Simulation summary

At the optPBE-vdW level, Sn3Bi6SbAs2 (C2/m) (remark: doubtful: the cell and its end members may not have kept one structure) shows a SnBi$_{2}$Sb–SnBi$_{2}$As mixing energy (R-3m endmembers as reference) of 3.255 meV atom⁻¹.
At the DFT (PBEsol) level, Sn3Bi6Sb2As (C2/m) (remark: doubtful: the cell and its end members may not have kept one structure) shows a SnBi$_{2}$Sb–SnBi$_{2}$As mixing energy (R-3m endmembers as reference) of 3.442 meV atom⁻¹.